DFT-r2SCAN predicts that a (001)-oriented surface of monoclinic hafnium dioxide (HfO₂) [C2/m, monoclinic] (8.1 Å slab) has an ionisation energy of 8.51 eV.

PBEsol+D3(BJ) gives a 2D slab of monoclinic ordered In₀.₈₇₅Ga₀.₁₂₅Se₀.₆₂₅S₀.₃₇₅ [Pm, monoclinic] (2 layers thick) (remark: doubtful) an ionisation energy of 5.54 eV.

DFT-r2SCAN predicts that a (100)-oriented surface of orthorhombic rubidium difluoroiodate (RbIO₂F₂) [Pca2₁, orthorhombic] (4.2 Å slab) has an ionisation energy of 7.16 eV.

TASK gives a (110)-cut slab of CaSnSr (~11 Å thick, outermost Ca replaced by Pb) an ionisation energy of 3.32 eV.

DFT (LDA) gives the (100) surface of Na2ZnSiSe4 [I-4] (6.7 Å film) an ionisation energy of 5.72 eV.

DFT-r2SCAN gives a (112̄0)-oriented surface of rhombohedral ordered Cd₀.₇₅Zn₀.₂₅S [R3m, rhombohedral] (8.1 Å slab) an ionisation energy of 6.29 eV.

DFT-HSE06 gives the (010) surface of SrMg2O3 [Immm] (6.2 Å film) an ionisation energy of 4.83 eV.

DFT-HSE06 gives a (112̄0)-oriented surface of rhombohedral AuBa₂P [R3m, rhombohedral] (4.6 Å slab) an ionisation energy of 3.34 eV.

DFT-HSE06 predicts that the (100) surface of CdHg2Zn2Se5 [I-4m2] (6.3 Å film) has an ionisation energy of 5.90 eV.

PBEsol+D3(BJ) predicts that a sheet of In2Si2P3Br3 (remark: doubtful) has an ionisation energy of 5.79 eV.

DFT-HSE06 gives a (100)-oriented surface of orthorhombic ordered Si₁.₅Ge₀.₅C [Pmn2₁, orthorhombic] (9.3 Å slab) (remark: doubtful: this k-mesh is coarse for a metal) an ionisation energy of 5.27 eV.

DFT-HSE06 gives a (311)-oriented surface of cubic dicopper oxide (Cu₂O) [Pn3̄m, cubic] (6.4 Å slab) an ionisation energy of 5.43 eV. When Cu2O (Pn-3m) is measured, the ionisation energy is 5.15 eV (photoemission threshold).

DFT-r2SCAN gives a (001)-oriented surface of cubic AsBaCu [P2₁3, cubic] (13.2 Å slab) an ionisation energy of 2.83 eV.

DFT-PBEsol gives a (110)-oriented surface of monoclinic ordered Sn₀.₂Ge₀.₄Si₀.₄ [C2/m, monoclinic] (film thickness: 8.0 Å, termination: H) an ionisation energy of 4.80 eV.

optB88-vdW gives a sheet of BiAsSe3 [R3m] (1 layer) an ionisation energy of 6.03 eV.

DFT-r2SCAN predicts that a sheet of AuAlClBr3 (remark: doubtful) has an ionisation energy of 6.95 eV.